Relaxed structures from a DFT study of the gas-phase ligand exchange Mo(CH2CHCH2)Cp(CO)2 + TiCl4 → MoCpCl(CO)2 + Ti(CH2CHCH2)Cl3

They can include metastable forms and fragments. Learned potentials proposed many of the starting structures.

The products' complex (10 C, 4 Cl, 10 H, 1 Mo, 2 O and 1 Ti atoms, singlet), relaxed in ωB97X-D3(BJ):
28
pbc="F F F"
Mo 1.391 -0.32 0.494
C -3.214 -0.021 -2.03
H -4.282 0.115 -1.834
H -2.915 -1.066 -2.167
C -2.561 0.984 -2.852
H -3.126 1.896 -3.069
C -1.221 1.002 -3.088
H -0.588 0.127 -2.926
H -0.749 1.885 -3.526
C 0.255 -1.153 2.431
H -0.732 -1.611 2.374
C 0.508 0.216 2.64
H -0.25 0.985 2.785
C 1.922 0.429 2.559
H 2.434 1.376 2.725
C 2.544 -0.841 2.326
H 3.614 -1.039 2.294
C 1.501 -1.814 2.208
H 1.633 -2.884 2.047
C 2.916 0.697 -0.23
O 3.831 1.274 -0.613
C 2.346 -1.623 -0.634
O 2.931 -2.397 -1.247
Ti -1.967 0.739 -0.528
Cl -2.895 -0.154 1.275
Cl 0.2 1.758 -0.311
Cl -0.579 -1.279 -0.764
Cl -2.946 2.72 -0.34

An intermediate (10 C, 4 Cl, 10 H, 1 Mo, 2 O and 1 Ti atoms, singlet), relaxed in ωB97X-D3(BJ):
28
pbc="F F F"
Mo 0.782 0.071 -0.4
C -1.922 -2.014 0.374
H -1.741 -2.937 -0.185
H -2.829 -2.058 0.987
C -0.782 -1.488 1.093
H -1.026 -0.794 1.901
C 0.547 -1.882 0.94
H 1.252 -1.671 1.749
H 0.76 -2.775 0.349
C 0.592 1.166 1.662
H 0.3 0.654 2.578
C 1.921 1.272 1.187
H 2.816 0.883 1.67
C 1.868 2.009 -0.033
H 2.729 2.312 -0.628
C 0.494 2.367 -0.274
H 0.114 2.955 -1.107
C -0.298 1.843 0.774
H -1.37 1.971 0.9
C 1.116 0.726 -2.311
O 1.345 1.085 -3.363
C 2.409 -0.98 -0.651
O 3.436 -1.494 -0.699
Ti -2.445 -0.417 -0.98
Cl -3.988 -1.5 -2.062
Cl -3.497 0.579 0.734
Cl -2.056 1.479 -2.176
Cl -0.527 -1.362 -2.03
